Simulation summary

Within r2SCAN on r2SCAN+rVV10 geometries, one N2 molecule in amorphous-phase Nb$_2$O$_5$ (remark: not checked against measurements; a learned potential made the glass; in some cells a lower path may be missing, or the energy may include a settling of the glass) is found to have a migration barrier from the lowest-energy site to the highest saddle point on the most favorable path through the glass, median across 5 simulation cells of 2.23 eV.

Within HSE06-D3(BJ)//r2SCAN+rVV10, the reaction SiH3* → SiH2* + H* (further dissociation; following SiH3(NiPr2) → SiH3* + NiPr2*; the grafted Si is bonded to one N of the surface) on bare β-Si3N4(0001) (cell area 1.50 nm²) is found to have a calculated E$_{LUMO}$ − E$_{HOMO}$ of the thin slab before the step (surface states counted) of 3.58 eV, a position of the slab's highest filled level on the vacuum scale prior to the reaction step of -5.97 eV, a slab LUMO energy relative to vacuum before the reaction step of -2.39 eV, a calculated gap between the highest occupied and lowest unoccupied levels of the thin slab at the transition state (surface states included) of 3.24 eV and a calculated band gap of the thin slab with adsorbed products (surface states included) of 3.01 eV.